First-principles data

Q: What does r²SCAN give for an extra Nb atom in amorphous Ru72B28 (relaxed from the largest voids, mean over sites) (remark: a learned potential made the glass)?
A: The Bader charge of Nb (at rest) is 1.43 e, the Bader volume of Nb (at rest) is 12.1 Å³, the magnetic moment of Nb (at rest) is 0 μB and the distance from Nb to its nearest atom (at rest) is 2.46 Å.

Task: estimate the RPBE ΔSCF on r2SCAN+rVV10 geometries result for a C atom (in CO; bonded to O, and to 3 Ni of the surface) of reacted Mo(CO)6 (split into C5MoO5 (on Ni) and CO (on Ni)) on uncovered (111) face of nickel (coverage = 1.20/nm2) (remark: not checked against measurements; other products may be lower).
Answer: core-level C 1s binding-energy shift (relative to C bonded to O and Mo in gaseous hexacarbonylmolybdenum, after adding the adsorbate-free surface's work function) -2.95 eV

Task: estimate the DD-r2SCAN result for As on Si's site next to S on C's site in 4H-SiC (P63mc) (in its lowest form at each charge) (remark: not checked against measurements).
Answer: relaxation volume (charge +1, Fermi level at the valence band top) 14.5 Å³, relaxation volume (charge +1, Fermi level at the conduction band bottom) 15.0 Å³, slope of the formation energy with tensile biaxial strain in the (001) plane (charge +1, Fermi level at the valence band top) -372 meV/% and slope of the formation energy with tensile strain under uniaxial stress along [100] (charge +1, Fermi level at the valence band top) -148 meV/%

Q: What does rev-vdW-DF2 give for the reaction Rh(MeCp)(chd)* → Rh(cyclo[C(CH2)CHCHCHCH])(chd)* + H* on Rh(111) precovered with 7.6 O per nm² (1.57 nm² cell, chd: 1,3-cyclohexadiene) (remark: this method missed its lab check on clean surfaces' barriers; the layer has a lower arrangement that the search missed; the barrier may be too high, as the path starts above the reactants' lowest state; the layer rearranges into a higher form than its reference, and a lower one may exist; the search may have missed a lower arrangement of the layer; it binds differently on the clean surface)?
A: The energy of the transition state less that on the clean surface, both relative to the gas is 0.71 eV.

Q: What does r2SCAN on r2SCAN+rVV10 geometries give for the reaction Ti-O + HBr → Ti-Br + H-O of one molecule with one Ti-O bond in non-crystalline TiO<sub>2</sub> (attack on the Ti of an TiO5 unit at one 1.92 Å bond chosen for a low saddle point, leaving O shared by 3 Ti at 101° and 131° to that bond) (remark: the same calculation in r2SCAN+rVV10 missed its lab check on reaction energies; a learned potential made the glass; other bonds change too; the search is unsure in glasses with a metal; the molecule falls apart with no barrier; the attacked bond doesn't fully break)?
A: The reaction energy (from the free gas and the empty glass, negative if favourable) is 0.53 eV.

Task: estimate the PBEsol result for the band of the rock of CH3 bonded to C (mixed with the twist of CH2 bonded to C and Zn; the 5th highest in wavenumber of 5 such; one mode per cell) at the reacting site after the step ZnEt2 → ZnEt* + Et* on uncovered (110) face of molybdenum (1.1 nm² supercell) (remark: not checked against measurements; the product may have lower forms).
Answer: infrared intensity (per cell, field normal to the surface) 0.1 km/mol

Task: estimate the r2SCAN+rVV10 result for an N atom (in a molecule with no bond to the surface; bonded to 2 C and Si) of intact adsorbed SiMe3(NMe2) on H_fcc/Ru(0001) at θ_H = 1 (coverage = 0.99/nm2).
Answer: bond length N-C 1.45 Å, bond length N-Si 1.76 Å and height above the adsorbate-free surface's top heavy atom 3.6 Å

Task: estimate the LAK on r2SCAN geometries result for a Zn atom (bonded to 4 O at 1.90 to 2.16 Å) in amorphous Ga-Zn oxide (Ga:Zn = 2:1) (defect-free, quenched sample 7) (remark: such values missed their lab check; a learned potential made the glass).
Answer: quadrupole coupling C_Q of ⁶⁷Zn 28.5 MHz

Task: estimate the r2SCAN ΔSCF result for Pt on Si's site next to Sb on Si's site in diamond cubic Si (Fd-3m) (charge -1, atom: Si with 1 Pt at 2.31 Å and 3 Si at 2.32 to 2.33 Å, 2.3 Å from the defect) (remark: such values missed their lab check; the ground state's spin is unsure; one k-point can split like atoms by about 0.3 eV; the frozen core may make Si's shifts 10 to 20% too large).
Answer: core-level Si 2p binding-energy shift (relative to the perfect crystal) -1.04 eV, initial-state part of the Si 2p shift (relative to the perfect crystal) -1.00 eV and final-state (screening) part of the Si 2p shift (relative to the perfect crystal) -0.04 eV

Task: estimate the HSE06 result for a Si dangling bond (backed by two C and one N) with B in place of the Si near the interface of nitrided SiO2 on 4H-SiC(11-20) (0.7 Å into the 4H-SiC from interface 1) (remark: one site in one model; shallow levels aren't counted).
Answer: stable charge across the gap of 4H-SiC 0.00 e

Q: What does rev-vdW-DF2 with HSE06 band edges give for an Au substitutional on Ga (Au<sub>Ga</sub>) in cubic AlGa<sub>3</sub>P<sub>4</sub> (P-43m, #215) (ordered alloy, chemical potentials referenced to the elemental phases) (remark: not checked against measurements)?
A: The formation energy with Fermi level in mid gap is 2.07 eV and the most stable charge with Fermi level in mid gap is -1 e.

Task: estimate the HSE06 result for a pair made of a Zr substitutional on Al and a Hf substitutional on Al (Zr<sub>Al</sub>–Hf<sub>Al</sub>) in alpha-alumina (R-3c, #167) (charge -1, spin 1/2, about C1 symmetry, nucleus: Al with 6 O at 1.82 to 1.99 Å, 3.5 Å from the atom with the most spin) (remark: the isotropic part lacks core polarization).
Answer: isotropic ²⁷Al hyperfine coupling a 23.2 MHz and axial ²⁷Al hyperfine coupling b (A∥ = a + 2b) 0.42 MHz

Task: estimate the LC-ωPBE-D3(BJ)/SMD//B3LYP-D4 result for the aqueous cleavage of the Si-C bond of Si(OH)2F-CH2SiH3 (a cluster model of SiC or SiCO) by water (helped by ethylenediamine) (3 further explicit waters, etchant at 1 mol/L, associative path) (remark: this method missed its lab check).
Answer: Gibbs energy barrier at 25 °C (largest rise from the reactants or any minimum reached first) 125.1 kJ/mol and log10 of the Eyring rate per bond in s⁻¹ (25 °C, 1 mol/L of etchant) -9.1

Q: What does PBEsol give for the band of the bend of OH bonded to Si (mixed with the Si-O stretch of OH bonded to Si; motion of the slab's own bonds; the lower in wavenumber of 2 such; one mode per cell) at the reacting site before the step Hf-O-H* + SiMe3(NMe2) → Hf-O-SiMe3* + HNMe2 (earlier: HfCl4 binds at O-H and loses Cl as HCl, then H2O replaces the grafted group's Cl with OH, releasing HCl (three times)) on alpha-cristobalite SiO<sub>2</sub> (101) surface carrying 4.9 × 10¹⁴ single silanols/cm² (1.6 nm² supercell) (remark: not checked against measurements)?
A: The infrared intensity (per cell, field normal to the surface) is 2.6 km/mol.

Task: estimate the B2GP-PLYP-D3(BJ)//ωB97X-D3(BJ) result for gaseous Y(OEt)3 (name: triethoxoyttrium) (remark: not checked against measurements).
Answer: vertical ionization energy 9.39 eV, adiabatic ionization energy 8.59 eV, vertical electron affinity 0.23 eV, adiabatic electron affinity 0.46 eV and anion vertical detachment energy 0.67 eV

Q: What does B3LYP-D4/C-PCM give for the aqueous cleavage of the Ga-O bond of Ga(OH)<sub>2</sub>(H<sub>2</sub>O)-OSi(OH)<sub>3</sub> (a cluster model of a silicate of Ga) by acid hydrolysis with H<sub>3</sub>O⁺ (with 3 extra water molecules treated explicitly, 1 mol L⁻¹ etchant, via hydrolysis) (remark: this method missed its lab check; the metal has fewer neighbors than in many solids, so may react far more easily than its film; the metal may hold too few waters; ωB97M-V's barriers on metals are below measured ones; forms with a further bridge, which can be much lower, were left out)?
A: The Gibbs energy rise at 25 °C (between the two points that set ωB97M-V's barrier) is 27.6 kJ/mol.